r2SCAN predicts that a Ga atom (bonded to 4 O; 3.74 Å from the defect) at interstitial H (charge +1; as a hydroxyl; nearest metals Zn at 2.5 Å, Ga at 2.5 Å, Zn at 2.5 Å, Ga at 2.7 Å and Zn at 3.0 Å) in low-density non-crystalline InGaZnO4 (mass density 5.53 g/cm³) (remark: such values missed their lab check; a learned potential made the glass) has a ⁷¹Ga C_Q of 21.7 MHz and a quadrupole asymmetry parameter η of 0.55.
HSE06 on r2SCAN geometries predicts that a Ga atom (bonded to 4 O; 3.95 Å from the defect) at interstitial H (charge +1; as a hydroxyl; nearest metals Ga at 2.4 Å, Zn at 2.5 Å, Ga at 2.9 Å, In at 3.0 Å and In at 3.0 Å) in amorphous In-Ga-Zn oxide (In:Ga:Zn = 1:3:2) (remark: such values missed their lab check; a learned potential made the glass) has a ⁷¹Ga C_Q of 18.8 MHz.
r2SCAN with semicore states gives a Ga atom (bonded to 5 O at 1.87 to 2.04 Å) (the higher in coupling of 2 such) in amorphous 1:4:1 indium-gallium-zinc oxide (defect-free, quenched sample 1) (remark: such values missed their lab check; a learned potential made the glass) a ⁷¹Ga C_Q of 21.9 MHz.
HSE06 on r2SCAN geometries gives a Ga atom (bonded to 4 O; 2.65 Å from the defect) at interstitial H (charge -1; as H on metal; nearest metals In at 1.7 Å, In at 2.0 Å, Ga at 2.6 Å, Ga at 2.7 Å and Ga at 3.5 Å) in amorphous 3:2:1 indium-gallium-zinc oxide (remark: such values missed their lab check; a learned potential made the glass; usually not the lowest form at this charge) a ⁷¹Ga C_Q of -17.5 MHz.
r2SCAN with semicore states predicts that a Ga atom (bonded to 4 O at 1.84 to 1.85 Å) in amorphous In-Ga-Zn oxide (In:Ga:Zn = 1:2:1) (defect-free, quenched sample 1) (remark: such values missed their lab check; a learned potential made the glass) has a ⁷¹Ga C_Q of 11.9 MHz.
HSE06 on r2SCAN geometries gives a Ga atom (bonded to 4 O; 3.02 Å from the defect) at an O vacancy (charge 0; the missing O was bonded to 3 In; nearest metals In at 1.6 Å, In at 2.0 Å, In at 2.2 Å, Ga at 3.0 Å and Zn at 3.2 Å) in amorphous 4:2:3 indium-gallium-zinc oxide (remark: such values missed their lab check; a learned potential made the glass) a ⁷¹Ga C_Q of 9.8 MHz.
LAK on r2SCAN geometries predicts that a Ga atom (bonded to 5 O; 2.91 Å from the defect) (the higher in coupling of 2 such) at an O vacancy holding two H (charge 0; as two H on metals; the missing O was bonded to 3 Ga; nearest metals Ga at 1.6 Å, Ga at 1.8 Å, Ga at 2.7 Å, Ga at 2.8 Å and Ga at 3.4 Å) in amorphous-phase Ga2O3 (remark: such values missed their lab check; a learned potential made the glass) has a ⁷¹Ga C_Q of 17.3 MHz.
r2SCAN predicts that a Ga atom (neighbours O at 1.86, 1.86 and 1.87 Å; H at 1.59 Å; nearest metal In at 3.06 Å; 1.59 Å from the defect) at an O vacancy holding one H (charge -1; as H on metal; the missing O was bonded to 1 In, 1 Ga and 1 Zn; nearest metals Ga at 1.6 Å, In at 2.2 Å, Zn at 2.9 Å, In at 3.3 Å and In at 3.5 Å) in amorphous 5:1:6 indium-gallium-zinc oxide (remark: such values missed their lab check; a learned potential made the glass; it may ionize in a larger cell; metals trap two of the electrons, and in HSE06 such forms are almost never as stable as charge +1) has a ⁷¹Ga C_Q of -15.6 MHz and a quadrupole asymmetry parameter η of 0.59.